Task: estimate the HSEsol result for KLi<sub>2</sub>P in Pmmn.
Answer: calculated E<sub>gap</sub> 1.69 eV

Task: estimate the r2SCAN result for Ca<sub>3</sub>As<sub>2</sub>P in P-62m (+0.75% uniaxial deformation along [0001]) (remark: without LO-TO splitting).
Answer: highest phonon wavenumber at q = 0 (without LO–TO splitting) 406 cm^-1

Q: What does PBEsol give for Mg5CdO6 in P-6m2 (on the lattice of Mg5ZnO6)?
A: The calculated E<sub>gap</sub> is 1.81 eV.

Task: estimate the HSE06 result for CaSc2In3 in P4/mmm.
Answer: calculated E<sub>gap</sub> 0.00 eV

Q: What does PBEsol give for LuTeCl in P4/nmm (remark: without LO-TO splitting)?
A: The highest phonon wavenumber at q = 0 (without LO–TO splitting) is 284 cm^-1.

Task: estimate the SevenNet-l3i5 (machine-learned potential) result for Sr<sub>2</sub>SiO<sub>4</sub> in I4/mmm.
Answer: K<sub>0</sub> 130 GPa

Task: estimate the GAM result for AuC4N3 in Ima2 (remark: doubtful).
Answer: average electron effective mass 2.96 m_e

Q: What does HSE06 give for ordered Sr<sub>0.5</sub>Ba<sub>0.5</sub>Al in Amm2?
A: The calculated E<sub>gap</sub> is 0.00 eV.

Task: estimate the MN15-L result for SnPbTi<sub>2</sub>O<sub>6</sub> in I4mm.
Answer: harmonic average of the effective mass of holes over crystal directions 0.659 m_e

Task: estimate the r2SCAN+rVV10 result for WO<sub>2</sub>Cl<sub>2</sub> in Pmc2<sub>1</sub> (ε<sub>biax</sub> = -1% in the (100) plane).
Answer: longest W bond length in the first coordination shell 1.773 Å and relative change in the (100) interplanar spacing 0.253 %

Q: What does LDA give for Sc2GaN3 in Immm?
A: The formation energy from the elements is -1.64 eV per atom.

Q: What does HSE06 give for PdAu2Zn2 in R-3m (at 1.5 GPa)?
A: The average volume per atom is 15.5 Å3/atom.

Task: estimate the PBEsol+D3 result for Se<sub>2</sub>S in C2 (ε<sub>biax</sub> = +2.4% in the (010) plane).
Answer: calculated E<sub>gap</sub> 0.94 eV

Task: estimate the PBEsol result for SnPbSi2CGe3 in Cm.
Answer: formation energy from the elements 0.36 eV per atom

Q: What does DD-r2SCANH give for LuSeF in P6<sub>3</sub>/mmc?
A: The calculated E<sub>gap</sub> is 3.30 eV.

Q: What does r2SCAN give for YAuSi in P-6m2 (remark: doubtful: it relaxed to a cell whose proportions differ from the given one's by over 8%)?
A: The K<sub>0</sub> is 105 GPa.